DFT results

1. orthorhombic SrO2 [Immm]: PBEsol energy difference ΔE with respect to the C2/c phase 17.54 meV atom⁻¹